Calculated properties

Within RPBE//rev-vdW-DF2, the reaction Al(CH3CH(CH2)CH3)(Me-amd)* → Al(CH3CH(CH2)CH3)* + Me-amd* on Al/Cu-terminated θ-CuAl2(101) (Me-amd: N,N'-dimethylacetamidinate) (remark: this method puts whole depositions too far uphill) is found to have a reaction energy for separately adsorbed reactants and products of 0.06 eV.
the reaction HCOOH* → CHOH* + O* on Ru(10-15) precovered with 1.8 PhEt per nm² (1.69 nm² cell, PhEt: ethylbenzene) was studied in optB88-vdW//rev-vdW-DF2 (remark: not checked against measurements; an adsorbed state may be short-lived), where its reaction energy for separately adsorbed reactants and products equals -0.69 eV.
Within RPBE//r²SCAN+rVV10, the etch step *In + *PH2 + HBr(g) → *In-Br + PH3(g) (HBr turning PH2 into PH3; once the site has reacted with 2 HBr) on bare (110) facet of InP (surface unit cell of 1.47 nm²) (remark: not checked against measurements; other bonds change too; the reference surface relaxed to a lower form) is found to have an E_rxn at the best site found, isolated reactants to isolated products of -0.93 eV.
The reaction O-H* + MgCp2 → O-Mg(C5H5)* + CpH (first ligand exchange) on hydroxylated monoclinic ZrO2(-111), with 2.3 terminal OH, 2.3 bridging OH and 2.3 H2O per nm² (1.33 nm² cell) was studied in rev-vdW-DF2//r²SCAN+rVV10 (remark: not checked against measurements), where its overall reaction energy, from separated reactants to separated products equals -1.32 eV, its ΔE_rxn from the separated reactants to the adsorbed products, prior to desorption equals -1.50 eV and its energy of desorption of the gaseous product equals 0.18 eV.
Within RPBE//rev-vdW-DF2, the reaction AlH(CH3)2* → AlH(CH3)* + CH3* on Al/Sc-terminated Al3Sc(111) precovered with 8.6 Cl per nm² (1.16 nm² cell) (remark: this method puts whole depositions too far uphill; an adsorbed state may be short-lived) is found to have a reaction energy for separately adsorbed reactants and products of 0.09 eV.
The reaction Si-C + HBr → Si-Br + H-C of one molecule with one Si-C bond in hydrogen-free a-SiOC containing 9 at.% carbon (Si42C10O64 cell) (attack at Si with 3 O and 1 C nearest neighbors, breaking a typical 1.89 Å bond to C, which has 4 Si neighbors and bond angles of 107°, 114° and 117° with that bond) was studied in r²SCAN on r²SCAN+rVV10 geometries (remark: the same calculation in r2SCAN+rVV10 missed its lab check on reaction energies; the glass is a bond-switching model; the molecule splits at another bond first), where its product-state energy with the free molecule plus empty glass as the zero of energy (negative = more stable) equals 2.70 eV.
Within rev-vdW-DF2, CHCHO* dissociation to CHCO* + H* at the (100) surface of iridium (remark: not checked against measurements) is found to have a reaction energy for separately adsorbed reactants and products of -0.21 eV.
Within RPBE//rev-vdW-DF2, the reaction CHOH* → COH* + H* on Si-terminated ZrSi2(021) (axes c < a < b) (remark: not checked against measurements) is found to have a reaction energy for separately adsorbed reactants and products of 0.01 eV.
Within rev-vdW-DF2, NH3* + F* → NH2* + HF* on Si-terminated Mo5Si3(110) (remark: not checked against measurements) is found to have a reaction energy for separately adsorbed reactants and products of 0.62 eV.
CH2CHCHCCH2* dissociating to CH2CCHCCH2* + H* on Al/Cu-terminated η2-CuAl(001) (b < c < a) was studied in RPBE//rev-vdW-DF2 (remark: not checked against measurements), where its reaction energy for separately adsorbed reactants and products equals 0.71 eV.
Within RPBE//rev-vdW-DF2, the surface step CH3CH* + O* → CH2CH* + OH* on the (100) face of rhodium (remark: not checked against measurements) is found to have a reaction energy for separately adsorbed reactants and products of -0.25 eV.
Ti(CH3)Cl* dissociation into TiCl* and CH3* on the Si/Ti-terminated Ti5Si3(0001) surface was studied in rev-vdW-DF2 (remark: this method puts whole depositions too far uphill; the program warned about an electronic state), where its reaction energy for separately adsorbed reactants and products equals -0.59 eV.
Within rev-vdW-DF2, the dissociation of Si3H8* into SiH3SiH2SiH2* and H* on the Si-terminated Mo3Si(110) surface precovered with 8.9 Si atoms/nm² (1.35 nm² surface supercell) (remark: not checked against measurements) is found to have a reaction energy for separately adsorbed reactants and products of -0.92 eV.
The etch step (*N)2(*NH)Si(NH2) + HF(g) + MeOH(g) → (*N)2(*NH)SiF + CH3OH(g) + NH3(g) (HF replacing NH2, with MeOH as the proton's relay) on β-Si3N4(0001) terminated with 6.0 NH2/nm² and 6.0 NH/nm² (surface unit cell of 1.50 nm²) was studied in ωB97M-V//r²SCAN+rVV10 (remark: not checked against measurements), where its net reaction energy including product desorption, relative to the separated reactants equals -0.99 eV, its ΔE_rxn (separated reactants → adsorbed products, before desorption) equals -1.78 eV and its total desorption energy of both gaseous products equals 0.79 eV.
The reaction Si-Si + HCl → Si-Cl + H-Si of one molecule with one Si-Si bond in non-crystalline SiOₓ of composition x = 1.75 (Si40O70 cell) (minimum from a search over such bonds) was studied in r²SCAN+rVV10 (remark: this method missed its lab check on reaction energies; the glass is a bond-switching model), where its product-state energy with the free molecule plus empty glass as the zero of energy (negative = more stable) equals -0.97 eV.
SiI3* → SiI2* + I* on the Ni-terminated δ-Ni2Si(100) surface (b < a < c setting) with 13.4 Si/nm² preadsorbed (1.05 nm² surface supercell) was studied in r²SCAN+rVV10//rev-vdW-DF2 (remark: not checked against measurements; the surface itself rearranges), where its reaction energy for separately adsorbed reactants and products equals -0.67 eV.